First-principles data

At the PBEsol ΔSCF on r2SCAN+rVV10 geometries level, a surface Ga atom (bonded to 2 As, and to F of the adsorbate; 0.3 Å below the adsorbate-free surface's top heavy atom) beside reacted NF3 (split into FN (on As and Ga) and 2 × F (on Ga)) on bare GaAs(110) (coverage 0.74 per nm²) (remark: its lab check passed, but had no case like this; other products may be lower) shows a Ga 2p3/2 chemical shift referenced to the substrate's own Ga 2p3/2 line of 0.32 eV.
At the r2SCAN ΔSCF on r2SCAN+rVV10 geometries level, a surface Ga atom (bonded to 3 O, and to Cl of the adsorbate; level with the adsorbate-free surface's top heavy atom) beside reacted Cl2 (split into Cl (on O) and Cl (on Ga)) on bare (010)-oriented β-Ga2O3 surface (areal coverage of 0.73 per square nanometer) (remark: its lab check passed, but had no case like this; the surface is metastable, as it has a lower form; other products may be lower) shows a Ga 2p3/2 chemical shift referenced to the substrate's own Ga 2p3/2 line of 1.05 eV, a Ga 2p3/2 initial-state shift vs. the substrate line of 1.13 eV and a final-state (screening) contribution to the Ga 2p3/2 binding energy shift from the substrate line of -0.08 eV.